DFT results

Q: What does DD-PBE0 on HSE06 geometries give for a Hf interstitial defect in diamond cubic silicon (charge 0, spin 1, about C3v symmetry, nucleus: Si with 4 Si at 2.31 to 2.46 Å and 1 Hf at 2.52 Å, 2.52 Å from the atom with the most spin, mean of 3 alike) (remark: the ground state is unsure; sensitive to the k-mesh; the isotropic part lacks core polarization)?
A: The Fermi-contact hyperfine coupling a for silicon-29 is -15.0 MHz and the anisotropic ²⁹Si hyperfine constant b (A∥ = a + 2b) is -0.79 MHz.

Q: What does PBEsol on HSE06 geometries give for interstitial N in β-silicon nitride (charge +2, spin 1/2, about Cs symmetry, nucleus: Si with 4 N at 1.67 to 1.74 Å, 1.74 Å from the atom with the most spin) (remark: the isotropic part lacks core polarization)?
A: The Fermi-contact hyperfine coupling a for silicon-29 is 2.44 MHz and the anisotropic ²⁹Si hyperfine constant b (A∥ = a + 2b) is -0.90 MHz.

Q: What does DFT-HSE06 give for a Mg-for-Si substitution in 4H-silicon carbide (4H polytype, charge +1, spin 3/2, on the quasi-cubic site of Si, about C3v symmetry, nucleus: Si with 4 C at 1.86 to 1.88 Å, 1.86 Å from the atom with the most spin, mean of 6 alike) (remark: the isotropic part lacks core polarization)?
A: The Fermi-contact hyperfine coupling a for silicon-29 is 9.67 MHz and the anisotropic ²⁹Si hyperfine constant b (A∥ = a + 2b) is -0.39 MHz.

Task: estimate the PBEsol on HSE06 geometries result for Hf on Si's site next to a vacancy of O in alpha-quartz SiO2 in P3221 (charge -1, spin 1/2, about C1 symmetry, nucleus: Si with 4 O at 1.58 to 1.63 Å, 3.23 Å from the atom with the most spin) (remark: a lower, rearranged state exists; the isotropic part lacks core polarization).
Answer: Fermi-contact hyperfine coupling a for silicon-29 -8.43 MHz and anisotropic ²⁹Si hyperfine constant b (A∥ = a + 2b) -0.85 MHz